Calculated properties

## YCuPb (P63/mmc)
LDA+U results
density of states within about 0.2 eV of the Fermi level: 0.353 states/eV per atom

## Ta₂VMo₅ intermetallic (I4/mmm)
r²SCAN+SOC results
density of states within about 0.2 eV of the Fermi level: 0.504 states/eV per atom

## Ta3W3Mo2 (Cmm2)
r²SCAN+SOC results
density of states within about 0.2 eV of the Fermi level: 0.600 states/eV per atom

## TaRhCu2Ni2 (Imm2)
revTPSS results
density of states within about 0.2 eV of the Fermi level: 0.675 states/eV per atom